Simulation summary

Task: estimate the rev-vdW-DF2 result for a neutral Sn interstitial in Sn3Pt2S10 (P-3m1) (45-atom cell) (remark: doubtful).
Answer: net spin magnetisation per cell 0.003 μB

Task: estimate the r2SCAN result for a neutral Zr vacancy in Ba2ZrGeO6 (Fm-3m) (40-atom cell) (remark: doubtful: the moment doesn't fit the electron count, so bands are partly filled on this k-mesh).
Answer: net spin magnetisation per cell 3.336 μB and largest atomic spin magnetic moment 0.311 μB

Task: estimate the PBEsol result for Na substituting for Si in Ni3Si (Pm-3m) (1 in 8) (remark: doubtful).
Answer: net spin magnetisation per cell 0.679 μB

Q: What does PBEsol give for the Pt(Cu) defect in SrCu2O2 (I41/amd) (1 in every 12 substituted) (remark: doubtful)?
A: The net spin magnetisation per cell is 0.456 μB and the largest atomic spin magnetic moment is 0.101 μB.

Q: What does r2SCAN give for the Sn(Al) defect in Mg2Al2Se5 (P-3m1) (1 in every 8 substituted) (remark: doubtful: the moment doesn't fit the electron count, so bands are partly filled on this k-mesh)?
A: The net spin magnetisation per cell is 0.555 μB and the largest atomic spin magnetic moment is 0.121 μB.

Q: What does r2SCAN give for Mo substituting for Ni in L12 MnNi3 (Pm-3m) (4.17% Mo) (remark: doubtful)?
A: The net spin magnetisation per cell is 42 μB and the largest atomic spin magnetic moment is 3.625 μB.

Task: estimate the PBEsol result for the P(O) defect (3-fold site) in fergusonite YNbO4 (1 in every 16 substituted).
Answer: net spin magnetisation per cell 1 μB and largest atomic spin magnetic moment 0.356 μB

Q: What does DD-r2SCANH give for the Ag(Mg) defect in wolframite-type MgMoO4 (1 in every 4 substituted)?
A: The net spin magnetisation per cell is 1 μB and the largest atomic spin magnetic moment is 0.562 μB.

Q: What does B3PW91 give for As substituting for Se in Ba2RuO2Se2 (C2/m) (25% As)?
A: The net spin magnetisation per cell is 3 μB and the largest atomic spin magnetic moment is 1.556 μB.

Task: estimate the HLE17 result for Nb substituting for Sc in wolframite-type ScTaO4 (P2/c) (1 in 4).
Answer: net spin magnetisation per cell 1.996 μB and largest atomic spin magnetic moment 1.433 μB

Task: estimate the r2SCAN+rVV10 result for the Sc(Cu) defect in CuSiO3 (Pmma) (25% Sc-doped) (remark: not the ground state; doubtful: the moment doesn't fit the electron count, so bands are partly filled on this k-mesh).
Answer: net spin magnetisation per cell 1.667 μB and largest atomic spin magnetic moment 0.656 μB

Task: estimate the mBJ result for Pd substituting for Cu in delafossite CuInO2 (R-3m) (1 in 7).
Answer: net spin magnetisation per cell 1 μB and largest atomic spin magnetic moment 0.546 μB

Q: What does PBEsol give for Sn substituting for In in NaAgIn2Te4 (I-42m) (1 in 10) (remark: doubtful: the k-mesh, or the interpolation on it, may be too coarse)?
A: The net spin magnetisation per cell is 0.247 μB and the largest atomic spin magnetic moment is 0.034 μB.

Task: estimate the r2SCAN+D3(BJ) result for the V(N)[0] defect (site 2 of 2) in Al2NP (P3m1) (32-atom host supercell) (remark: doubtful: the moment doesn't fit the electron count, so bands are partly filled on this k-mesh).
Answer: net spin magnetisation per cell 1.14 μB and largest atomic spin magnetic moment 0.044 μB

Q: What does Hartree-Fock give for the Re(Si) defect (4-fold site) in benitoite-type BaSi4O9 (1 in every 8 substituted)?
A: The net spin magnetisation per cell is 1 μB and the largest atomic spin magnetic moment is 1.230 μB.

Q: What does r2SCAN+D3(BJ)-ATM give for the Cd(Sc) defect (site 2 of 2) in Y2Sc4InN7 (R-3m) (1 in every 12 substituted) (remark: doubtful)?
A: The net spin magnetisation per cell is 0.371 μB and the largest atomic spin magnetic moment is 0.037 μB.